DFT results

T2-MgAl2C2 (space group P-3m1), -3% uniaxial strain along [11-20] by DFT-PBEsol → a 3.382 angstrom, c-axis length 5.798 angstrom, mass density 3.024 g cm⁻³, ⟨dNN⟩ 2.073 angstrom, shortest center-to-vertex distance in the Al coordination polyhedron 1.983 angstrom, longest Al–neighbour distance in the first coordination sphere 2.211 angstrom [lab value: unstrained MgAl2C2 (P-3m1): a = 3.368 Å]
AlB2N2P (space group P3m1), ε_biax = +0.75% in the (0001) plane by DFT-r2SCAN → a 3.010 angstrom, c-axis length 7.406 angstrom, mass density 3.075 g cm⁻³, ⟨dNN⟩ 1.656 angstrom, shortest center-to-vertex distance in the N coordination polyhedron 1.521 angstrom, longest N–neighbour distance in the first coordination sphere 1.572 angstrom
BeTe (space group F-43m), -2% uniaxial strain along [111] by DFT-PBEsol → a 5.584 angstrom, mass density 5.213 g cm⁻³, ⟨dNN⟩ 2.401 angstrom, shortest center-to-vertex distance in the Te coordination polyhedron 2.401 angstrom, longest Te–neighbour distance in the first coordination sphere 2.424 angstrom, mean transverse strain ε_trans 0.369 % [lab value: unstrained BeTe (F-43m): density = 5.09 g/cm³; unstrained BeTe (zincblende, F-43m): a = 5.59 Å]
hexagonal close-packed Re by DFT-PBEsol → a 2.751 angstrom, c-axis length 4.444 angstrom, mass density 21.24 g cm⁻³, ⟨dNN⟩ 2.731 angstrom, shortest center-to-vertex distance in the Re coordination polyhedron 2.731 angstrom, longest Re–neighbour distance in the first coordination sphere 2.751 angstrom [lab value: a = 2.761, c = 4.458 Å (298 K, X-ray diffraction), density = 21.04 g/cm³ (hexagonal, 293 K)]